crystal	space group	case	method	result
MoC	P-6m2, no. 187	F diffusing interstitially, fluorine substitutes for and ejects a lattice carbon atom during migration, bottleneck saddle for 3D percolation, 4 Mo and 3 C around F, host C pushed off the lattice sites	DFT (r2SCAN)	vibrational quantum of F for the lower of two modes orthogonal to the reaction coordinate (rigid host) 61 meV; higher vibrational energy ħω of F perpendicular to the migration path (host atoms fixed) 91 meV
Nb2N	P-31m, no. 162	interstitial F (F(i)), lowest-energy site, F coordinated by 4 Nb and 3 N	DFT (r2SCAN)	lowest of the three local vibrational mode energies of F (host atoms fixed) 47 meV; ħω_2 of F in the frozen host (ω_1 ≤ ω_2 ≤ ω_3) 53 meV; energy of the highest of the three local vibrational modes of F in a frozen host lattice 78 meV